Calculated properties

formula  case  theory  remark  distance between the attacked Si and the leaving O [Å]  distance between the attacked Si and the Cl of the molecule [Å]  internuclear distance r from the transferred H to the Cl of the attacking molecule [Å]  distance between the leaving-group oxygen and the transferring hydrogen [Å]
amorphous carbon-doped silicon oxide (SiCOH) with a methyl/Si molar ratio of unity (represented by Si<sub>22</sub>C<sub>22</sub>O<sub>33</sub>H<sub>66</sub>)  reaction Si-O + HCl → Si-Cl + H-O of one molecule with one Si-O bond, at one 1.63 Å bond picked as typical, with the attacked Si bonded to 3 O and 1 C, and the leaving O to 2 Si at an angle of 145° to the bond, at the transition state  r2SCAN+rVV10  the glass is a bond-switching model  2.02  2.41  1.93  1.00
porous carbon-doped oxide (SiCOH) with a methyl-to-silicon ratio of 2:3 (Si<sub>27</sub>C<sub>18</sub>O<sub>45</sub>H<sub>54</sub> supercell)  reaction Si-O + HCl → Si-Cl + H-O of one molecule with one Si-O bond, at one 1.63 Å bond picked for a low transition state, with the attacked Si bonded to 3 O and 1 C, and the leaving O to 2 Si at an angle of 144° to the bond, with the molecule beside it, before it reacts  r2SCAN+rVV10  the glass is a bond-switching model  1.63  4.15  1.30  4.58